First-principles data

Y₆In₂ON (Fm3̄m, #225) by r2SCAN meta-GGA => Fermi-level DOS projected onto Y 4d orbitals (per eV per Y atom) 0.72, Fermi-level DOS projected onto In 5s orbitals (per eV per In atom) 0.00, Fermi-level DOS projected onto In 5p orbitals (per eV per In atom) 0.013, Fermi-level DOS projected onto O 2p orbitals (per eV per O atom) 0.040, Fermi-level DOS projected onto N 2p orbitals (per eV per N atom) 0.025
Sc₆SnAs₃P₂ (C2/m, #12) by r2SCAN meta-GGA => Fermi-level DOS projected onto Sc 3d orbitals (per eV per Sc atom) 0.24, Fermi-level DOS projected onto Sn 5s orbitals (per eV per Sn atom) 0.005, Fermi-level DOS projected onto Sn 5p orbitals (per eV per Sn atom) 0.62, Fermi-level DOS projected onto As 4s orbitals (per eV per As atom) 0.003, Fermi-level DOS projected onto As 4p orbitals (per eV per As atom) 0.12, Fermi-level DOS projected onto P 3p orbitals (per eV per P atom) 0.070
LiPt₇ (Fm3̄m, #225) by r2SCAN meta-GGA => Fermi-level DOS projected onto Pt 5d orbitals (per eV per Pt atom) 1.18
HfZr₂Al (P4/mmm, #123) by r2SCAN meta-GGA => Fermi-level DOS projected onto Hf 5d orbitals (per eV per Hf atom) 0.68, Fermi-level DOS projected onto Zr 4d orbitals (per eV per Zr atom) 0.85, Fermi-level DOS projected onto Al 3p orbitals (per eV per Al atom) 0.21
Hg₂PaCl₅ (I4/mmm, #139) by r2SCAN+rVV10 => Fermi-level DOS projected onto Hg 5d orbitals (per eV per Hg atom) 0.004, Fermi-level DOS projected onto Pa 6d orbitals (per eV per Pa atom) 0.002, Fermi-level DOS projected onto Pa 5f orbitals (per eV per Pa atom) 4.85, Fermi-level DOS projected onto Cl 3p orbitals (per eV per Cl atom) 0.001
Nb₃Au (Cmmm, #65) by r2SCAN meta-GGA => Fermi-level DOS projected onto Nb 4d orbitals (per eV per Nb atom) 0.71, Fermi-level DOS projected onto Au 5d orbitals (per eV per Au atom) 0.15
CaNiTi(PO₄)₃ (R3c, #161) by r2SCAN+U => Fermi-level DOS projected onto Ca 3d orbitals (per eV per Ca atom) 0.003, Fermi-level DOS projected onto Ni 3d orbitals (per eV per Ni atom) 0.27, Fermi-level DOS projected onto Ti 3d orbitals (per eV per Ti atom) 0.003, Fermi-level DOS projected onto P 3p orbitals (per eV per P atom) 0.003, Fermi-level DOS projected onto O 2p orbitals (per eV per O atom) 0.088
Sr₄RhAg₃ (Pmm2, #25) by r2SCAN meta-GGA => Fermi-level DOS projected onto Sr 4d orbitals (per eV per Sr atom) 0.51, Fermi-level DOS projected onto Rh 4d orbitals (per eV per Rh atom) 0.48, Fermi-level DOS projected onto Ag 4d orbitals (per eV per Ag atom) 0.028
La2InGa4Al3 (P-4m2) by r2SCAN meta-GGA => Fermi-level DOS projected onto Al 3p orbitals (per eV per Al atom) 0.18
LaAgSn (P-6m2) by r2SCAN meta-GGA => Fermi-level DOS projected onto La 5d orbitals (per eV per La atom) 1.37, Fermi-level DOS projected onto La 4f orbitals (per eV per La atom) 0.078, Fermi-level DOS projected onto Ag 4d orbitals (per eV per Ag atom) 0.047, Fermi-level DOS projected onto Sn 5s orbitals (per eV per Sn atom) 0.008, Fermi-level DOS projected onto Sn 5p orbitals (per eV per Sn atom) 0.28
ScAu₄Zn₂Al (R3̄m, #166) by r2SCAN meta-GGA => Fermi-level DOS projected onto Sc 3d orbitals (per eV per Sc atom) 0.95, Fermi-level DOS projected onto Au 5d orbitals (per eV per Au atom) 0.069, Fermi-level DOS projected onto Zn 3d orbitals (per eV per Zn atom) 0.007, Fermi-level DOS projected onto Al 3p orbitals (per eV per Al atom) 0.27
Mg₂In₈Sn (C2/m, #12) by r2SCAN meta-GGA => Fermi-level DOS projected onto In 5s orbitals (per eV per In atom) 0.12, Fermi-level DOS projected onto In 5p orbitals (per eV per In atom) 0.35, Fermi-level DOS projected onto Sn 5s orbitals (per eV per Sn atom) 0.099, Fermi-level DOS projected onto Sn 5p orbitals (per eV per Sn atom) 0.36
Sr₃Zn₂Si₄ (C2/m, #12) by r2SCAN meta-GGA => Fermi-level DOS projected onto Sr 4d orbitals (per eV per Sr atom) 0.34, Fermi-level DOS projected onto Zn 3d orbitals (per eV per Zn atom) 0.005, Fermi-level DOS projected onto Si 3p orbitals (per eV per Si atom) 0.14
Ag₃Au₆In (P2₁/m, #11) by r2SCAN meta-GGA => Fermi-level DOS projected onto Ag 4d orbitals (per eV per Ag atom) 0.042, Fermi-level DOS projected onto Au 5d orbitals (per eV per Au atom) 0.083, Fermi-level DOS projected onto In 5s orbitals (per eV per In atom) 0.16, Fermi-level DOS projected onto In 5p orbitals (per eV per In atom) 0.36
EuNi₆S₈ (R3̄, #148) by r2SCAN meta-GGA => Fermi-level DOS projected onto Eu 5d orbitals (per eV per Eu atom) 0.13, Fermi-level DOS projected onto Eu 4f orbitals (per eV per Eu atom) 0.64, Fermi-level DOS projected onto Ni 3d orbitals (per eV per Ni atom) 0.52, Fermi-level DOS projected onto S 3p orbitals (per eV per S atom) 0.22
V₈C₃N₂ (C2/m, #12) by r2SCAN meta-GGA => Fermi-level DOS projected onto V 3d orbitals (per eV per V atom) 1.00, Fermi-level DOS projected onto C 2p orbitals (per eV per C atom) 0.060, Fermi-level DOS projected onto N 2p orbitals (per eV per N atom) 0.065
Hf2Ru3Sn (P4/mmm) by r2SCAN meta-GGA => Fermi-level DOS projected onto Hf 5d orbitals (per eV per Hf atom) 0.076, Fermi-level DOS projected onto Ru 4d orbitals (per eV per Ru atom) 0.37, Fermi-level DOS projected onto Sn 5s orbitals (per eV per Sn atom) 0.006, Fermi-level DOS projected onto Sn 5p orbitals (per eV per Sn atom) 0.059
YGa₆Al₅ (Cmmm, #65) by r2SCAN meta-GGA => Fermi-level DOS projected onto Y 4d orbitals (per eV per Y atom) 0.60, Fermi-level DOS projected onto Ga 4s orbitals (per eV per Ga atom) 0.11, Fermi-level DOS projected onto Ga 4p orbitals (per eV per Ga atom) 0.27, Fermi-level DOS projected onto Al 3p orbitals (per eV per Al atom) 0.22
Y₆SnSi₂ (Immm, #71) by r2SCAN meta-GGA => Fermi-level DOS projected onto Y 4d orbitals (per eV per Y atom) 0.63, Fermi-level DOS projected onto Sn 5s orbitals (per eV per Sn atom) 0.009, Fermi-level DOS projected onto Sn 5p orbitals (per eV per Sn atom) 0.076, Fermi-level DOS projected onto Si 3p orbitals (per eV per Si atom) 0.082
Ba₃GeCl₂ (Immm, #71) by r2SCAN+rVV10 => Fermi-level DOS projected onto Ba 5d orbitals (per eV per Ba atom) 0.17, Fermi-level DOS projected onto Ge 4s orbitals (per eV per Ge atom) 0.001, Fermi-level DOS projected onto Ge 4p orbitals (per eV per Ge atom) 0.38, Fermi-level DOS projected onto Cl 3p orbitals (per eV per Cl atom) 0.003
Mg₂GaSi (P2₁/m, #11) by r2SCAN meta-GGA => Fermi-level DOS projected onto Ga 4s orbitals (per eV per Ga atom) 0.045, Fermi-level DOS projected onto Ga 4p orbitals (per eV per Ga atom) 0.29, Fermi-level DOS projected onto Si 3p orbitals (per eV per Si atom) 0.26
Ag₃Zn₂ (Fdd2, #43) by r2SCAN meta-GGA => Fermi-level DOS projected onto Ag 4d orbitals (per eV per Ag atom) 0.028, Fermi-level DOS projected onto Zn 3d orbitals (per eV per Zn atom) 0.004
Ca₈IrSn₂ (C2/m, #12) by r2SCAN meta-GGA => Fermi-level DOS projected onto Ca 3d orbitals (per eV per Ca atom) 0.36, Fermi-level DOS projected onto Ir 5d orbitals (per eV per Ir atom) 0.17, Fermi-level DOS projected onto Sn 5s orbitals (per eV per Sn atom) 0.010, Fermi-level DOS projected onto Sn 5p orbitals (per eV per Sn atom) 0.25
Sr4CuGa3 (Pmm2) by r2SCAN meta-GGA => Fermi-level DOS projected onto Sr 4d orbitals (per eV per Sr atom) 0.60, Fermi-level DOS projected onto Cu 3d orbitals (per eV per Cu atom) 0.11, Fermi-level DOS projected onto Ga 4s orbitals (per eV per Ga atom) 0.020, Fermi-level DOS projected onto Ga 4p orbitals (per eV per Ga atom) 0.92
VIr₃Ga₂ (P4/mmm, #123) by r2SCAN meta-GGA => Fermi-level DOS projected onto V 3d orbitals (per eV per V atom) 1.02, Fermi-level DOS projected onto Ir 5d orbitals (per eV per Ir atom) 0.28, Fermi-level DOS projected onto Ga 4s orbitals (per eV per Ga atom) 0.044, Fermi-level DOS projected onto Ga 4p orbitals (per eV per Ga atom) 0.093
BaPd₄P₂ (P4₂/mnm, #136) by r2SCAN meta-GGA => Fermi-level DOS projected onto Ba 5d orbitals (per eV per Ba atom) 0.32, Fermi-level DOS projected onto Pd 4d orbitals (per eV per Pd atom) 0.41, Fermi-level DOS projected onto P 3p orbitals (per eV per P atom) 0.54
YNi₂Al₃ (P6/mmm, #191) by r2SCAN meta-GGA => Fermi-level DOS projected onto Y 4d orbitals (per eV per Y atom) 0.57, Fermi-level DOS projected onto Ni 3d orbitals (per eV per Ni atom) 0.30, Fermi-level DOS projected onto Al 3p orbitals (per eV per Al atom) 0.21
Pd₉Ag₂Sn (P4/mmm, #123) by r2SCAN meta-GGA => Fermi-level DOS projected onto Pd 4d orbitals (per eV per Pd atom) 0.97, Fermi-level DOS projected onto Ag 4d orbitals (per eV per Ag atom) 0.081, Fermi-level DOS projected onto Sn 5s orbitals (per eV per Sn atom) 0.14, Fermi-level DOS projected onto Sn 5p orbitals (per eV per Sn atom) 0.22
Sc₂CoNiGa (Imm2, #44) by r2SCAN meta-GGA => Fermi-level DOS projected onto Sc 3d orbitals (per eV per Sc atom) 0.56, Fermi-level DOS projected onto Co 3d orbitals (per eV per Co atom) 0.73, Fermi-level DOS projected onto Ni 3d orbitals (per eV per Ni atom) 0.35, Fermi-level DOS projected onto Ga 4s orbitals (per eV per Ga atom) 0.035, Fermi-level DOS projected onto Ga 4p orbitals (per eV per Ga atom) 0.47
HfTiGe (I4/mmm) by r2SCAN meta-GGA => Fermi-level DOS projected onto Hf 5d orbitals (per eV per Hf atom) 0.61, Fermi-level DOS projected onto Ti 3d orbitals (per eV per Ti atom) 0.76, Fermi-level DOS projected onto Ge 4s orbitals (per eV per Ge atom) 0.007, Fermi-level DOS projected onto Ge 4p orbitals (per eV per Ge atom) 0.10
LaSnOSe₂ (P4/nmm, #129) by r2SCAN+rVV10 => Fermi-level DOS projected onto La 5d orbitals (per eV per La atom) 0.014, Fermi-level DOS projected onto La 4f orbitals (per eV per La atom) 0.004, Fermi-level DOS projected onto Sn 5s orbitals (per eV per Sn atom) 0.19, Fermi-level DOS projected onto Sn 5p orbitals (per eV per Sn atom) 0.14, Fermi-level DOS projected onto O 2p orbitals (per eV per O atom) 0.018, Fermi-level DOS projected onto Se 4p orbitals (per eV per Se atom) 0.21
CaY₂Al (Immm, #71) by r2SCAN meta-GGA => Fermi-level DOS projected onto Ca 3d orbitals (per eV per Ca atom) 0.29, Fermi-level DOS projected onto Y 4d orbitals (per eV per Y atom) 0.68, Fermi-level DOS projected onto Al 3p orbitals (per eV per Al atom) 0.30